Calculated properties

1. formation of SiH3* and Cl* from SiH3Cl* on the Ni/Si-terminated NiSi(111) slab at an initial coverage of 2.6 Si* per nm², slab cell with a surface area of 1.16 nm²: r2SCAN+rVV10//rev-vdW-DF2 (remark: the same calculation in rev-vdW-DF2 missed its lab check on clean surfaces' barriers; the path may rise further; only an estimate, as no saddle converged) intrinsic activation energy of the surface step, from the adsorbed reactant 0.49 eV, reverse activation barrier from the separately adsorbed products 1.39 eV, energy of the activated complex relative to the reactant in the gas phase 0.15 eV
2. CCO(a) → C2(a) + O(a) on the Cu(111) facet: optB88-vdW//rev-vdW-DF2 (remark: the same calculation in rev-vdW-DF2 missed its lab check) intrinsic activation energy of the surface step, from the adsorbed reactant 3.09 eV
3. reaction Rh(MeCp)(chd)* → Rh(cyclo[C(CH2)CHCHCHCH])(chd)* + H* on Rh(111), chd: 1,3-cyclohexadiene: RPBE//rev-vdW-DF2 (remark: the reactant is unbound in this method, so this means little) intrinsic activation energy of the surface step, from the adsorbed reactant 0.53 eV
4. splitting of adsorbed CH2C into adsorbed CHC and one hydrogen adatom on the silicon-terminated (210) face of TiSi (axis lengths b < c < a): RPBE//rev-vdW-DF2 intrinsic activation energy of the surface step, from the adsorbed reactant 1.17 eV
5. decomposition of surface-bound NH3 to surface-bound NH2 and H on Mo(110) with 8.9 coadsorbed Cl atoms per nm², slab cell with a surface area of 1.12 nm²: r2SCAN+rVV10//rev-vdW-DF2 (remark: the same calculation in rev-vdW-DF2 missed its lab check on clean surfaces' barriers; the layer rearranges into a higher form than its reference, and a lower one may exist; the barrier may be too high, as the path starts above the reactants' lowest state) intrinsic activation energy of the surface step, from the adsorbed reactant 1.14 eV, reverse activation barrier from the separately adsorbed products 1.15 eV
6. iodine abstraction from adsorbed Al(CH3CH(CH2)CH3)2I by the aluminum/scandium-terminated (111) face of Al3Sc to leave Al(CH3CH(CH2)CH3)2 and I on the surface: optB88-vdW//rev-vdW-DF2 (remark: the same calculation in rev-vdW-DF2 missed its lab check; an adsorbate has partly split) intrinsic activation energy of the surface step, from the adsorbed reactant 0.01 eV
7. SiF3CH3(ads) → CH3(ads) + SiF3(ads) on RhSi(011) with Si termination, MnP structure type, axes b < a < c: optB88-vdW//rev-vdW-DF2 (remark: the same calculation in rev-vdW-DF2 missed its lab check) intrinsic activation energy of the surface step, from the adsorbed reactant 1.61 eV, energy of the activated complex relative to the reactant in the gas phase 1.20 eV
8. reaction AlCpCl* → AlCl* + (Cp)* on Al/Co-terminated CoAl(110): r2SCAN+rVV10//rev-vdW-DF2 (remark: the same calculation in rev-vdW-DF2 missed its lab check; the slab's lower magnetic state isn't used) intrinsic activation energy of the surface step, from the adsorbed reactant 0.59 eV
9. CH3CH2CH2* dissociation to CH3CH2CH* and H* on the Mo/N termination of β-Mo2N(001): r2SCAN+rVV10//rev-vdW-DF2 (remark: the same calculation in rev-vdW-DF2 missed its lab check) intrinsic activation energy of the surface step, from the adsorbed reactant 0.63 eV
10. SiCl2N(CH3)2* dissociation to N(CH3)2* + SiCl2* on TaSi2(10-12)-Si: rev-vdW-DF2 (remark: this method missed its lab check; the barrier may be far too high, as the path may not begin at the reactant's lowest pose) intrinsic activation energy of the surface step, from the adsorbed reactant 0.87 eV
11. Ru(CH2CCH2)(ads) → Ru(ads) + CH2CCH2(ads) on Ru(0001): RPBE//rev-vdW-DF2 intrinsic activation energy of the surface step, from the adsorbed reactant 0.24 eV
12. dissociation of adsorbed SiCl2F into SiCl2* and F* on Si-terminated NbSi2(10-12): rev-vdW-DF2 (remark: this method missed its lab check; the saddle has no imaginary mode on a rigid slab) intrinsic activation energy of the surface step, from the adsorbed reactant 0.29 eV
13. the reaction CH3CH2CH2CH2* → CH3CH2CHCH2* + H* on Ir(211): RPBE//rev-vdW-DF2 intrinsic activation energy of the surface step, from the adsorbed reactant 0.29 eV
14. cyclo[CH(SiH2)CHCHCHCH]* → cyclo[CH(SiH)CHCHCHCH]* + H* on Co/Si-terminated CoSi2(110): rev-vdW-DF2 (remark: this method missed its lab check; the saddle has no imaginary mode on a rigid slab) intrinsic activation energy of the surface step, from the adsorbed reactant 0.24 eV
15. reaction CH2C* → CHC* + H* on Si-terminated ZrSi2(021) (axes c < a < b): rev-vdW-DF2 (remark: this method missed its lab check) intrinsic activation energy of the surface step, from the adsorbed reactant 0.96 eV
16. dissociation of adsorbed CH3C into CH2C* and H* on Al-terminated Al3Ti(110): optB88-vdW//rev-vdW-DF2 (remark: the same calculation in rev-vdW-DF2 missed its lab check) intrinsic activation energy of the surface step, from the adsorbed reactant 0.70 eV
17. the reaction Al(CH3)2Cl* → Al(CH3)Cl* + CH3* on Al-terminated γ-TiAl(110): r2SCAN+rVV10//rev-vdW-DF2 (remark: the same calculation in rev-vdW-DF2 missed its lab check; the slab's lower magnetic state isn't used) intrinsic activation energy of the surface step, from the adsorbed reactant 0.11 eV, energy of the activated complex relative to the reactant in the gas phase -1.37 eV
18. SiF2* → SiF* + F* step on the Si-terminated IrSi(011) slab (axes b < a < c): r2SCAN+rVV10//rev-vdW-DF2 (remark: the same calculation in rev-vdW-DF2 missed its lab check) intrinsic activation energy of the surface step, from the adsorbed reactant 0.56 eV, energy of the activated complex relative to the reactant in the gas phase -2.88 eV
19. reaction (MeCp)* → cyclo[C(CH2)CHCHCHCH]* + H* on Si-terminated PtSi(011) (axes b < a < c): rev-vdW-DF2 (remark: this method missed its lab check; the barrier may be too low, as DFT didn't follow the whole path) intrinsic activation energy of the surface step, from the adsorbed reactant 0.90 eV
20. CCHCHCO* → CHCHC* + CO* on Ni(111): optB88-vdW//rev-vdW-DF2 (remark: the same calculation in rev-vdW-DF2 missed its lab check) intrinsic activation energy of the surface step, from the adsorbed reactant 0.63 eV
21. IrF2(ads) → IrF(ads) + F(ads) on IrAl(110) with mixed Al/Ir termination: optB88-vdW//rev-vdW-DF2 (remark: the same calculation in rev-vdW-DF2 missed its lab check; the surface itself rearranges) intrinsic activation energy of the surface step, from the adsorbed reactant 0.43 eV
22. CH3CH(CH)NC(CH3)NCH(CH3)CH3(a) → CH3CH(CH)NC(CH3)NCH(CH2)CH3(a) + H(a) on the Co(0001) facet: rev-vdW-DF2 (remark: this method missed its lab check) intrinsic activation energy of the surface step, from the adsorbed reactant 0.74 eV
23. cleavage of fluorine from surface-bound CF3C(O)CC(CF3)O, with CF2C(O)CC(CF3)O and F both staying adsorbed, on θ-CuAl2(001) terminated by aluminum: optB88-vdW//rev-vdW-DF2 (remark: the same calculation in rev-vdW-DF2 missed its lab check) intrinsic activation energy of the surface step, from the adsorbed reactant 0.03 eV
24. chlorine abstraction from adsorbed Al(CH3CH(CH2)CH3)2Cl by the aluminum/nickel-terminated (110) face of NiAl to leave Al(CH3CH(CH2)CH3)2 and Cl on the surface: rev-vdW-DF2 (remark: this method missed its lab check; the saddle has no imaginary mode on a rigid slab) intrinsic activation energy of the surface step, from the adsorbed reactant 0.28 eV, energy of the activated complex relative to the reactant in the gas phase -1.26 eV